* gaseous Y(OMe), name: methoxoyttrium: ωB97M-V//ωB97X-D3(BJ) Y 5s character of the orbital vacated on vertical ionization 88 %, Y 4d character of the orbital vacated on vertical ionization 6 %, hole-orbital weight outside the occupied free-atom shells (vertical ionization) 5 %, RMS radius of the orbital vacated by vertical ionization 2.2 angstrom
* gaseous Y(MeCp), name: (methylcyclopentadienyl)yttrium: ωB97M-V//ωB97X-D3(BJ) (remark: a ground state's spin is unsure) Y 5s character of the orbital vacated on vertical ionization 84 %, Y 4d character of the orbital vacated on vertical ionization 8 %, hole-orbital weight outside the occupied free-atom shells (vertical ionization) 7 %, RMS radius of the orbital vacated by vertical ionization 2.2 angstrom
* gaseous Y(NH2), name: amidoyttrium: ωB97M-V//ωB97X-D3(BJ) Y 5s character of the orbital vacated on vertical ionization 87 %, Y 4d character of the orbital vacated on vertical ionization 7 %, hole-orbital weight outside the occupied free-atom shells (vertical ionization) 5 %, RMS radius of the orbital vacated by vertical ionization 2.2 angstrom
* gaseous YS, name: yttrium monosulfide: ωB97M-V//ωB97X-D3(BJ) Y 5s character of the orbital vacated on vertical ionization 82 %, Y 4d character of the orbital vacated on vertical ionization 6 %, hole-orbital weight outside the occupied free-atom shells (vertical ionization) 9 %, RMS radius of the orbital vacated by vertical ionization 2.1 angstrom
* gaseous YH2, name: yttrium dihydride: ωB97M-V//ωB97X-D3(BJ) Y 5s character of the orbital vacated on vertical ionization 52 %, Y 4d character of the orbital vacated on vertical ionization 27 %, hole-orbital weight outside the occupied free-atom shells (vertical ionization) 17 %, RMS radius of the orbital vacated by vertical ionization 1.9 angstrom